Formula, Symmetry, Case, Method, Relative change in the (001) interplanar spacing [%]
tetragonal NbO6Sr2Ti, P4/mmm, under biaxial strain of +2.25% in the (001) plane, GGA-PBE, -1.161
tetragonal Ga2NiPt, P4/mmm, under biaxial strain of +1.2% in the (001) plane, GGA-PBEsol, -2.082
tetragonal Ge2SiSn, I-42d, under biaxial strain of +1.5% in the (001) plane, GGA-PBEsol, -1.282
tetragonal CaCdSn2, P4/mmm, under biaxial strain of +1.2% in the (001) plane, GGA-PBE, -1.004